Relaxed structures from a DFT study of CH3 adsorbed on Al-terminated γ-TiAl(110) precovered with 19.0 Ti per nm²

They can include metastable forms and reference structures, such as a clean host or a free molecule. Learned potentials proposed many of the starting structures, and made any amorphous part.

A slab (Al48CH3Ti62), relaxed in rev-vdW-DF2 with the first 48 atoms held:
114
Lattice="12.1905 0 0 -4.0635 11.2331 0 0 0 27.5" pbc="T T F"
Al 0 1.404 6
Al 4.064 1.404 6
Al 8.127 1.404 6
Al 0 4.212 6
Al 4.064 4.212 6
Al 8.127 4.212 6
Al 0 7.021 6
Al 4.064 7.021 6
Al 8.127 7.021 6
Al 0 9.829 6
Al 4.064 9.829 6
Al 8.127 9.829 6
Ti 2.032 0 7.404
Ti 6.095 0 7.404
Ti 10.159 0 7.404
Ti 2.032 2.808 7.404
Ti 6.095 2.808 7.404
Ti 10.159 2.808 7.404
Ti -2.032 5.617 7.404
Ti 2.032 5.617 7.404
Ti 6.095 5.617 7.404
Ti -2.032 8.425 7.404
Ti 2.032 8.425 7.404
Ti 6.095 8.425 7.404
Al 0 1.404 8.808
Al 4.064 1.404 8.808
Al 8.127 1.404 8.808
Al 0 4.212 8.808
Al 4.064 4.212 8.808
Al 8.127 4.212 8.808
Al 0 7.021 8.808
Al 4.064 7.021 8.808
Al 8.127 7.021 8.808
Al 0 9.829 8.808
Al 4.064 9.829 8.808
Al 8.127 9.829 8.808
Ti 2.032 0 10.212
Ti 6.095 0 10.212
Ti 10.159 0 10.212
Ti 2.032 2.808 10.212
Ti 6.095 2.808 10.212
Ti 10.159 2.808 10.212
Ti -2.032 5.617 10.212
Ti 2.032 5.617 10.212
Ti 6.095 5.617 10.212
Ti -2.032 8.425 10.212
Ti 2.032 8.425 10.212
Ti 6.095 8.425 10.212
Al -0.001 1.401 11.617
Al 4.066 1.403 11.613
Al 8.124 1.399 11.606
Al -0.002 4.209 11.613
Al 4.064 4.216 11.612
Al 8.129 4.212 11.603
Al -0.003 7.023 11.612
Al 4.061 7.025 11.616
Al 8.131 7.026 11.602
Al 0 9.83 11.621
Al 4.058 9.821 11.618
Al 8.13 9.839 11.616
Ti 2.043 0.013 13.008
Ti 2.035 2.811 12.987
Ti 6.1 2.816 12.968
Ti 10.154 2.808 12.979
Ti 2.024 5.618 12.986
Ti 6.104 5.618 12.968
Ti 10.159 5.608 12.968
Ti -2.038 8.443 12.975
Ti 2.021 8.414 13.01
Ti 6.104 8.435 12.981
Ti 2.033 11.217 12.983
Ti 6.082 11.226 12.985
Al 4.107 1.398 14.437
Al 8.113 1.389 14.422
Al 8.132 4.21 14.408
Al -0.044 7.029 14.439
Al 8.146 7.037 14.405
Al -0.028 1.407 14.461
Al -0.028 4.198 14.482
Al 4.093 4.228 14.465
Al 4.089 7.03 14.465
Al -0.006 9.829 14.498
Al 4.053 9.789 14.478
Al 8.132 9.876 14.465
Ti 2.073 2.811 15.734
Ti 2.002 5.612 15.738
Ti 6.16 2.813 15.777
Ti 10.074 2.808 15.788
Ti 6.187 5.619 15.761
Ti 10.092 5.62 15.775
Ti 6.164 8.439 15.789
Ti -2.086 8.492 15.791
Ti 2.062 11.176 15.804
Ti 6.036 11.221 15.795
Ti 2.058 0.071 15.873
Ti 1.974 8.366 15.882
Ti 8.104 1.387 17.215
Ti 8.111 4.217 17.241
Ti 8.151 7.039 17.199
Ti 4.411 1.445 17.297
Ti -0.385 1.462 17.313
Ti 3.762 4.25 17.33
Ti -0.306 6.946 17.313
Ti 4.541 6.948 17.312
Ti 3.992 9.677 17.284
Ti -0.042 9.837 17.312
Ti 8.199 9.937 17.282
Ti 0.345 4.22 17.381
Ti 2.011 1.728 18.128
Ti 2.066 6.64 18.147
C 0.17 5.761 19.254
H -0.111 4.704 19.512
H -0.76 6.342 19.48
H 0.875 6.026 20.075

A slab (Al48CH3Ti62), relaxed in rev-vdW-DF2 with the first 48 atoms held:
114
Lattice="12.1905 0 0 -4.0635 11.2331 0 0 0 27.5" pbc="T T F"
Al 0 1.404 6
Al 4.064 1.404 6
Al 8.127 1.404 6
Al 0 4.212 6
Al 4.064 4.212 6
Al 8.127 4.212 6
Al 0 7.021 6
Al 4.064 7.021 6
Al 8.127 7.021 6
Al 0 9.829 6
Al 4.064 9.829 6
Al 8.127 9.829 6
Ti 2.032 0 7.404
Ti 6.095 0 7.404
Ti 10.159 0 7.404
Ti 2.032 2.808 7.404
Ti 6.095 2.808 7.404
Ti 10.159 2.808 7.404
Ti -2.032 5.617 7.404
Ti 2.032 5.617 7.404
Ti 6.095 5.617 7.404
Ti -2.032 8.425 7.404
Ti 2.032 8.425 7.404
Ti 6.095 8.425 7.404
Al 0 1.404 8.808
Al 4.064 1.404 8.808
Al 8.127 1.404 8.808
Al 0 4.212 8.808
Al 4.064 4.212 8.808
Al 8.127 4.212 8.808
Al 0 7.021 8.808
Al 4.064 7.021 8.808
Al 8.127 7.021 8.808
Al 0 9.829 8.808
Al 4.064 9.829 8.808
Al 8.127 9.829 8.808
Ti 2.032 0 10.212
Ti 6.095 0 10.212
Ti 10.159 0 10.212
Ti 2.032 2.808 10.212
Ti 6.095 2.808 10.212
Ti 10.159 2.808 10.212
Ti -2.032 5.617 10.212
Ti 2.032 5.617 10.212
Ti 6.095 5.617 10.212
Ti -2.032 8.425 10.212
Ti 2.032 8.425 10.212
Ti 6.095 8.425 10.212
Al 0 1.402 11.618
Al 4.066 1.403 11.613
Al 8.124 1.399 11.606
Al -0.001 4.209 11.613
Al 4.064 4.216 11.612
Al 8.129 4.212 11.603
Al -0.003 7.023 11.612
Al 4.061 7.024 11.617
Al 8.131 7.026 11.602
Al 0.001 9.83 11.621
Al 4.058 9.821 11.618
Al 8.13 9.839 11.616
Ti 2.044 0.013 13.007
Ti 2.035 2.811 12.988
Ti 6.1 2.817 12.968
Ti 10.154 2.808 12.979
Ti 2.023 5.617 12.986
Ti 6.104 5.618 12.968
Ti 10.159 5.608 12.968
Ti -2.037 8.443 12.975
Ti 2.021 8.413 13.011
Ti 6.104 8.435 12.981
Ti 2.033 11.217 12.983
Ti 6.082 11.226 12.985
Al 4.106 1.399 14.437
Al 8.113 1.39 14.423
Al 8.132 4.21 14.409
Al -0.044 7.03 14.44
Al 8.147 7.036 14.405
Al -0.026 1.408 14.461
Al -0.027 4.197 14.483
Al 4.093 4.228 14.465
Al 4.089 7.03 14.466
Al -0.006 9.829 14.497
Al 4.053 9.789 14.478
Al 8.132 9.876 14.464
Ti 2.074 2.813 15.741
Ti 2.001 5.61 15.739
Ti 6.159 2.816 15.778
Ti 10.075 2.808 15.789
Ti 6.187 5.619 15.761
Ti 10.094 5.62 15.776
Ti 6.166 8.44 15.788
Ti -2.086 8.492 15.79
Ti 2.062 11.177 15.805
Ti 6.036 11.221 15.796
Ti 2.058 0.071 15.87
Ti 1.973 8.367 15.881
Ti 8.105 1.389 17.215
Ti 8.113 4.217 17.241
Ti 8.153 7.04 17.199
Ti 4.41 1.444 17.299
Ti -0.383 1.463 17.314
Ti 3.775 4.255 17.327
Ti -0.307 6.947 17.314
Ti 4.546 6.951 17.313
Ti 3.992 9.679 17.284
Ti -0.039 9.838 17.312
Ti 8.196 9.937 17.281
Ti 0.34 4.221 17.381
Ti 2.015 1.704 18.13
Ti 2.067 6.641 18.145
C 0.175 5.766 19.256
H -0.101 4.708 19.518
H -0.755 6.343 19.485
H 0.881 6.036 20.075

A slab (Al48CH3Ti62), relaxed in rev-vdW-DF2 with the first 48 atoms held:
114
Lattice="12.1905 0 0 -4.0635 11.2331 0 0 0 27.5" pbc="T T F"
Al 0 1.404 6
Al 4.064 1.404 6
Al 8.127 1.404 6
Al 0 4.212 6
Al 4.064 4.212 6
Al 8.127 4.212 6
Al 0 7.021 6
Al 4.064 7.021 6
Al 8.127 7.021 6
Al 0 9.829 6
Al 4.064 9.829 6
Al 8.127 9.829 6
Ti 2.032 0 7.404
Ti 6.095 0 7.404
Ti 10.159 0 7.404
Ti 2.032 2.808 7.404
Ti 6.095 2.808 7.404
Ti 10.159 2.808 7.404
Ti -2.032 5.617 7.404
Ti 2.032 5.617 7.404
Ti 6.095 5.617 7.404
Ti -2.032 8.425 7.404
Ti 2.032 8.425 7.404
Ti 6.095 8.425 7.404
Al 0 1.404 8.808
Al 4.064 1.404 8.808
Al 8.127 1.404 8.808
Al 0 4.212 8.808
Al 4.064 4.212 8.808
Al 8.127 4.212 8.808
Al 0 7.021 8.808
Al 4.064 7.021 8.808
Al 8.127 7.021 8.808
Al 0 9.829 8.808
Al 4.064 9.829 8.808
Al 8.127 9.829 8.808
Ti 2.032 0 10.212
Ti 6.095 0 10.212
Ti 10.159 0 10.212
Ti 2.032 2.808 10.212
Ti 6.095 2.808 10.212
Ti 10.159 2.808 10.212
Ti -2.032 5.617 10.212
Ti 2.032 5.617 10.212
Ti 6.095 5.617 10.212
Ti -2.032 8.425 10.212
Ti 2.032 8.425 10.212
Ti 6.095 8.425 10.212
Al 0.002 1.409 11.62
Al 4.062 1.41 11.605
Al 8.125 1.403 11.611
Al -0.003 4.202 11.62
Al 4.064 4.219 11.614
Al 8.128 4.21 11.613
Al -0.002 7.015 11.606
Al 4.062 7.021 11.613
Al 8.132 7.023 11.608
Al -0.001 9.828 11.606
Al 4.062 9.827 11.614
Al 8.13 9.833 11.614
Ti 2.038 0.002 12.977
Ti 10.158 0.002 12.99
Ti 2.039 2.82 13.001
Ti 6.09 2.821 12.968
Ti 10.151 2.8 13.009
Ti 2.022 5.606 12.986
Ti 6.11 5.629 12.986
Ti 10.162 5.601 12.975
Ti -2.024 8.431 12.974
Ti 2.023 8.423 12.98
Ti 6.1 8.43 12.987
Ti 2.022 11.222 12.97
Al 4.075 1.414 14.421
Al 8.079 1.395 14.427
Al -0.011 7.004 14.43
Al 4.047 7.028 14.438
Al 8.16 7.033 14.425
Al -0.002 9.822 14.428
Al 0.024 1.422 14.478
Al -0.008 4.178 14.514
Al 4.082 4.24 14.45
Al 8.11 4.209 14.461
Al 4.037 9.819 14.472
Al 8.157 9.844 14.471
Ti 10.137 -0.001 15.745
Ti 6.12 8.445 15.742
Ti 2.106 0.007 15.777
Ti 2.119 2.828 15.828
Ti 6.072 2.847 15.778
Ti 2.055 5.607 15.764
Ti 10.14 5.564 15.762
Ti 6.125 5.681 15.824
Ti -1.973 8.435 15.795
Ti 1.961 8.419 15.796
Ti 1.97 11.214 15.784
Ti 10.065 2.75 15.855
Ti 4.089 1.405 17.21
Ti -0.031 6.883 17.247
Ti 0.39 1.39 17.327
Ti 7.767 1.367 17.301
Ti 8.098 4.231 17.288
Ti 4.208 4.32 17.262
Ti 3.704 7.063 17.303
Ti 8.495 7.053 17.304
Ti -0.008 9.829 17.252
Ti 4.363 9.815 17.327
Ti 7.855 9.856 17.324
Ti -0.259 4.197 17.39
Ti 10.18 1.146 18.115
Ti 6.116 7.256 18.109
C -0.063 5.583 19.137
H -0.803 4.847 19.538
H -0.445 6.558 19.521
H 0.898 5.392 19.644

A slab (Al48CH3Ti62), relaxed in rev-vdW-DF2 with the first 48 atoms held:
114
Lattice="12.1905 0 0 -4.0635 11.2331 0 0 0 27.5" pbc="T T F"
Al 0 1.404 6
Al 4.064 1.404 6
Al 8.127 1.404 6
Al 0 4.212 6
Al 4.064 4.212 6
Al 8.127 4.212 6
Al 0 7.021 6
Al 4.064 7.021 6
Al 8.127 7.021 6
Al 0 9.829 6
Al 4.064 9.829 6
Al 8.127 9.829 6
Ti 2.032 0 7.404
Ti 6.095 0 7.404
Ti 10.159 0 7.404
Ti 2.032 2.808 7.404
Ti 6.095 2.808 7.404
Ti 10.159 2.808 7.404
Ti -2.032 5.617 7.404
Ti 2.032 5.617 7.404
Ti 6.095 5.617 7.404
Ti -2.032 8.425 7.404
Ti 2.032 8.425 7.404
Ti 6.095 8.425 7.404
Al 0 1.404 8.808
Al 4.064 1.404 8.808
Al 8.127 1.404 8.808
Al 0 4.212 8.808
Al 4.064 4.212 8.808
Al 8.127 4.212 8.808
Al 0 7.021 8.808
Al 4.064 7.021 8.808
Al 8.127 7.021 8.808
Al 0 9.829 8.808
Al 4.064 9.829 8.808
Al 8.127 9.829 8.808
Ti 2.032 0 10.212
Ti 6.095 0 10.212
Ti 10.159 0 10.212
Ti 2.032 2.808 10.212
Ti 6.095 2.808 10.212
Ti 10.159 2.808 10.212
Ti -2.032 5.617 10.212
Ti 2.032 5.617 10.212
Ti 6.095 5.617 10.212
Ti -2.032 8.425 10.212
Ti 2.032 8.425 10.212
Ti 6.095 8.425 10.212
Al 0 1.402 11.626
Al 4.054 1.407 11.601
Al 8.136 1.401 11.604
Al -0.002 4.192 11.635
Al 4.054 4.218 11.608
Al 8.137 4.208 11.598
Al -0.008 7.004 11.615
Al 4.061 7.021 11.614
Al 8.136 7.037 11.607
Al -0.007 9.825 11.603
Al 4.068 9.825 11.61
Al 8.132 9.852 11.631
Ti 6.093 2.828 12.929
Ti 2.027 11.208 12.93
Ti 2.036 0.026 13.025
Ti 10.162 0.013 13.035
Ti 2.023 2.797 13.03
Ti 10.168 2.778 13.035
Ti 2.027 5.598 13.002
Ti 6.11 5.644 12.951
Ti 10.141 5.596 12.972
Ti -2.021 8.441 12.975
Ti 2.02 8.385 12.979
Ti 6.096 8.453 12.986
Al 4.161 1.406 14.36
Al 8.028 1.398 14.366
Al 8.093 4.239 14.384
Al 4.118 4.288 14.415
Al -0.054 6.972 14.434
Al 8.164 7.071 14.413
Al 0.034 9.767 14.407
Al 4.01 9.753 14.43
Al -0.026 4.16 14.492
Al 4.081 7.023 14.48
Al 8.154 9.899 14.462
Al 0.004 1.407 15.182
Ti 6.089 2.866 15.735
Ti 6.194 5.684 15.747
Ti 2.026 11.144 15.733
Ti 2.343 0.018 15.813
Ti 9.85 0.002 15.825
Ti 2.345 2.826 15.809
Ti 9.859 2.79 15.824
Ti 1.972 5.581 15.842
Ti 10.074 5.572 15.8
Ti 1.943 8.31 15.84
Ti -2.031 8.472 15.809
Ti 6.167 8.497 15.787
Ti 4.338 1.412 17.241
Ti 7.844 1.392 17.233
Ti 0.12 3.888 17.231
Ti 8.158 7.073 17.208
Ti 8.123 10.206 17.205
Ti 8.023 4.254 17.268
Ti 4.085 4.381 17.269
Ti -0.218 6.938 17.33
Ti 4.598 7.032 17.324
Ti 3.898 9.671 17.28
Ti 0.124 9.784 17.285
Ti 1.29 1.383 17.761
Ti 10.912 1.419 17.772
Ti 2.136 6.936 18.2
H -0.732 6.935 19.629
C 0.379 6.904 19.575
H 0.675 5.995 20.138
H 0.726 7.777 20.17
